Simulation summary

HSE06 gives Pb2NH (P-3m1, #164) a bulk elastic modulus of 51 GPa. rVV10 predicts that BiSbTe5 (Cm, #8) (uniaxial [010] strain of -1%) has a strain energy of 0.440 meV atom⁻¹ and a uniaxial stress (tension positive) of -0.375 GPa. BLYP gives HfSeH2 (R3m, #160) (remark: doubtful) an average ε∞ of 14.40 and an isotropically averaged refractive index n(λ → ∞) of 3.795. r²SCAN predicts that the copper tin sulfide Cu3Sn2S2 (R-3m, #166) has a ΔEf of -0.06 eV per atom.